Simulation summary

| Formula | System | Method | Remark | Smallest-magnitude principal value of the ²⁹Si hyperfine tensor [MHz] | Intermediate-magnitude principal value of the ²⁹Si hyperfine tensor [MHz] | Silicon-29 hyperfine interaction along the principal axis of strongest coupling [MHz] |
|---|---|---|---|---|---|---|
| Si-I | defect pair of a substitutional gold impurity and oxygen in an interstitial position, charge 0, spin 1/2, about Cs symmetry, nucleus: Si with 3 Si at 2.33 to 2.40 Å and 1 Au at 2.37 Å, 4.11 Å from the atom with the most spin | HSE06 | the isotropic part lacks core polarization | 14.6 | 15.2 | 16.4 |